Relaxed structures from a DFT study of CH3C(O)2CHCO adsorbed on Rh(100)

They can include metastable forms and reference structures, such as a clean host or a free molecule. Learned potentials proposed many of the starting structures, and made any amorphous part.

A slab (C4H4O3Rh80), relaxed in rev-vdW-DF2 with the first 48 atoms held:
91
Lattice="10.7803 0 0 0 10.7803 0 0 0 25" pbc="T T F"
Rh 0 0 6
Rh 2.695 0 6
Rh 5.39 0 6
Rh 8.085 0 6
Rh 0 2.695 6
Rh 2.695 2.695 6
Rh 5.39 2.695 6
Rh 8.085 2.695 6
Rh 0 5.39 6
Rh 2.695 5.39 6
Rh 5.39 5.39 6
Rh 8.085 5.39 6
Rh 0 8.085 6
Rh 2.695 8.085 6
Rh 5.39 8.085 6
Rh 8.085 8.085 6
Rh 1.347 1.347 7.906
Rh 4.043 1.347 7.906
Rh 6.738 1.347 7.906
Rh 9.433 1.347 7.906
Rh 1.347 4.043 7.906
Rh 4.043 4.043 7.906
Rh 6.738 4.043 7.906
Rh 9.433 4.043 7.906
Rh 1.347 6.738 7.906
Rh 4.043 6.738 7.906
Rh 6.738 6.738 7.906
Rh 9.433 6.738 7.906
Rh 1.347 9.433 7.906
Rh 4.043 9.433 7.906
Rh 6.738 9.433 7.906
Rh 9.433 9.433 7.906
Rh 0 0 9.811
Rh 2.695 0 9.811
Rh 5.39 0 9.811
Rh 8.085 0 9.811
Rh 0 2.695 9.811
Rh 2.695 2.695 9.811
Rh 5.39 2.695 9.811
Rh 8.085 2.695 9.811
Rh 0 5.39 9.811
Rh 2.695 5.39 9.811
Rh 5.39 5.39 9.811
Rh 8.085 5.39 9.811
Rh 0 8.085 9.811
Rh 2.695 8.085 9.811
Rh 5.39 8.085 9.811
Rh 8.085 8.085 9.811
Rh 1.349 1.347 11.719
Rh 4.049 1.348 11.722
Rh 9.425 1.343 11.739
Rh 6.752 1.364 11.747
Rh 1.332 4.043 11.742
Rh 4.038 4.041 11.724
Rh 6.731 4.04 11.726
Rh 9.426 4.035 11.737
Rh 1.34 6.728 11.737
Rh 4.04 6.743 11.713
Rh 6.745 6.725 11.727
Rh 9.439 6.711 11.748
Rh 1.336 9.442 11.736
Rh 4.047 9.434 11.716
Rh 6.751 9.45 11.738
Rh 9.433 9.418 11.729
Rh 2.708 2.692 13.546
Rh 5.374 2.695 13.548
Rh 2.71 5.395 13.548
Rh 5.367 5.401 13.538
Rh 0.013 8.08 13.547
Rh 2.705 8.087 13.547
Rh 5.385 8.084 13.55
Rh 8.075 8.07 13.541
Rh 2.715 10.776 13.544
Rh 0.025 5.386 13.642
Rh 8.047 5.454 13.607
Rh 0.069 10.749 13.598
Rh 8.029 10.723 13.612
Rh 5.376 10.778 13.551
Rh 0.074 2.688 13.654
Rh 8.045 2.622 13.751
C 9.403 1.826 14.977
O 9.462 0.508 15.144
O 8.243 4.151 15.15
O 10.304 5.218 15.551
C 10.166 2.805 15.68
C 9.506 4.159 15.931
H 0.145 2.488 16.406
C 9.1 4.345 17.389
H 8.553 5.293 17.487
H 8.452 3.517 17.709
H 9.995 4.378 18.023

A slab (C4H4O3Rh80), relaxed in rev-vdW-DF2 with the first 48 atoms held:
91
Lattice="10.7803 0 0 0 10.7803 0 0 0 25" pbc="T T F"
Rh 0 0 6
Rh 2.695 0 6
Rh 5.39 0 6
Rh 8.085 0 6
Rh 0 2.695 6
Rh 2.695 2.695 6
Rh 5.39 2.695 6
Rh 8.085 2.695 6
Rh 0 5.39 6
Rh 2.695 5.39 6
Rh 5.39 5.39 6
Rh 8.085 5.39 6
Rh 0 8.085 6
Rh 2.695 8.085 6
Rh 5.39 8.085 6
Rh 8.085 8.085 6
Rh 1.347 1.347 7.906
Rh 4.043 1.347 7.906
Rh 6.738 1.347 7.906
Rh 9.433 1.347 7.906
Rh 1.347 4.043 7.906
Rh 4.043 4.043 7.906
Rh 6.738 4.043 7.906
Rh 9.433 4.043 7.906
Rh 1.347 6.738 7.906
Rh 4.043 6.738 7.906
Rh 6.738 6.738 7.906
Rh 9.433 6.738 7.906
Rh 1.347 9.433 7.906
Rh 4.043 9.433 7.906
Rh 6.738 9.433 7.906
Rh 9.433 9.433 7.906
Rh 0 0 9.811
Rh 2.695 0 9.811
Rh 5.39 0 9.811
Rh 8.085 0 9.811
Rh 0 2.695 9.811
Rh 2.695 2.695 9.811
Rh 5.39 2.695 9.811
Rh 8.085 2.695 9.811
Rh 0 5.39 9.811
Rh 2.695 5.39 9.811
Rh 5.39 5.39 9.811
Rh 8.085 5.39 9.811
Rh 0 8.085 9.811
Rh 2.695 8.085 9.811
Rh 5.39 8.085 9.811
Rh 8.085 8.085 9.811
Rh 1.344 1.356 11.718
Rh 4.034 1.36 11.726
Rh 6.753 1.361 11.737
Rh 9.438 1.355 11.723
Rh 1.347 4.047 11.737
Rh 6.726 4.04 11.731
Rh 9.432 4.051 11.742
Rh 1.363 6.734 11.748
Rh 4.035 6.732 11.733
Rh 6.752 6.725 11.739
Rh 9.441 6.739 11.723
Rh 1.348 9.433 11.721
Rh 4.049 9.431 11.713
Rh 6.739 9.432 11.717
Rh 9.433 9.437 11.718
Rh 4.022 4.056 11.757
Rh 0 0.001 13.546
Rh 5.389 2.675 13.541
Rh 5.387 5.404 13.539
Rh 2.709 8.116 13.54
Rh 8.082 8.104 13.548
Rh 10.767 8.124 13.537
Rh 2.698 10.763 13.537
Rh 5.391 10.775 13.546
Rh 8.084 10.766 13.544
Rh 2.687 2.577 13.622
Rh 8.061 2.632 13.61
Rh 8.02 5.434 13.613
Rh 5.395 8.095 13.552
Rh 0.034 2.646 13.677
Rh 2.774 5.446 13.73
Rh 10.654 5.471 13.683
C 9.973 4.086 14.946
O 2.709 3.877 15.195
O 8.666 3.999 15.165
O 1.283 5.618 15.19
C 0.277 3.469 15.656
C 1.511 4.348 15.844
H 0.068 2.733 16.442
C 1.838 4.59 17.305
H 2.696 5.272 17.373
H 2.093 3.639 17.793
H 0.972 5.039 17.812
